DFT results

Q: What does HSE06 ΔSCF on r2SCAN+rVV10 geometries give for a C atom (in C3H9O3Si; bonded to 3 H and Si; one of 2 alike) of the adsorbed product of the step O-SiMe3* + O3 → O-SiMe2(OOOMe)* (earlier: SiMe3(NMe2) binds at O-H and loses NMe2 as HNMe2) on α-cristobalite SiO2(101) with 4.9 single silanols per nm² (coverage 0.61 per nm²) (remark: not checked against measurements; the product may have lower forms)?
A: The core-level C 1s binding-energy shift (relative to C bonded to 3 H and Si in gaseous SiMe3(NMe2)) is 0.21 eV.

Q: What does HSE06 ΔSCF on r2SCAN+rVV10 geometries give for a C atom (bonded to 3 H and N; one of 4 alike) of intact adsorbed SiMe2(NMe2)2 on HfO2(-111) (monoclinic, clean surface) (θ = 0.76 nm⁻²) (remark: not checked against measurements; at best metastable, as a reacted form is lower)?
A: The core-level C 1s binding-energy shift (relative to C bonded to 3 H and N in gaseous SiMe2(NMe2)2) is 0.04 eV.